Calculated properties

Task: estimate the r2SCAN result for a Ga atom (bonded to 4 O; 3.79 Å from the defect) at interstitial H (charge +1; as a hydroxyl; nearest metals Ga at 2.4 Å, Ga at 2.6 Å, Zn at 2.7 Å, Zn at 2.9 Å and In at 3.2 Å) in amorphous InGaZnO4 of low density (4.75 g/cm³) (remark: such values missed their lab check; a learned potential made the glass; the sign means little, as η is near 1).
Answer: ⁷¹Ga NMR quadrupolar coupling parameter C_Q 17.7 MHz and electric-field-gradient (EFG) asymmetry η 0.95